DFT results

Compound, Case, Method, Result
gaseous TaCl4(Me-amd), "name: tetrachloro(N,N'-dimethylacetamidinato)tantalum", ωB97M-V//ωB97X-D3(BJ), change in the cation's energy on relaxing from the neutral's geometry -0.52 eV; change in the anion's energy on relaxing from the neutral's geometry -0.24 eV
gaseous Sc(NHMe)3, name: tris(methylamido)scandium, ωB97M-V//ωB97X-D3(BJ), change in the cation's energy on relaxing from the neutral's geometry -0.56 eV
gaseous TeMe(OtBu), name: (tert-butoxo)(methyl)tellurium, ωB97M-V//ωB97X-D3(BJ), change in the cation's energy on relaxing from the neutral's geometry -0.32 eV